Computed values

PBE0-D3(BJ)//ωB97X-D3(BJ) run on the gas-phase dissociative electron attachment e⁻ + Se(NMe2)(OH) → Se(OH) + NMe2⁻ (remark: not checked against measurements) finished: Eth (thermochemical, 0 K) = 1.78 eV
harmonic transition-state theory on RPBE//rev-vdW-DF2 run on CH3* → CH2* + H* on the Si-terminated CoSi2(111) surface finished: decadic logarithm of the forward rate coefficient in s⁻¹ at 200 °C = 4.7, decadic logarithm of the forward rate coefficient in s⁻¹ at 300 °C = 6.1, decadic logarithm of the forward rate coefficient in s⁻¹ at 400 °C = 7.0, log₁₀(k_−1/s⁻¹), reverse step, per site with θ = 1 for each reacting adsorbate, T = 300 °C = 9.4
scalar-relativistic r2SCAN run on an isolated pair of neutral Mn atoms, lowest electronic state found, spin-unrestricted finished: N↑ − N↓ at 0.8 Å separation = 2, N↑ − N↓ at 0.9 Å separation = 2, N↑ − N↓ at 1 Å separation = 2, N↑ − N↓ at 1.1 Å separation = 2, N↑ − N↓ at 1.2 Å separation = 2, N↑ − N↓ at 1.3 Å separation = 2
scalar-relativistic PBE0 run on Mn + Ir system (two neutral atoms in free space), lowest electronic state found, relative to the separate atoms (remark: not checked against measurements) finished: pair potential V(r) at r = 0.3 Å = 10562.6 eV, pair potential V(r) at r = 0.35 Å = 7009.2 eV, pair potential V(r) at r = 0.4 Å = 4750.5 eV, pair potential V(r) at r = 0.45 Å = 3319.7 eV, pair potential V(r) at r = 0.5 Å = 2385.9 eV, pair potential V(r) at r = 0.6 Å = 1294.8 eV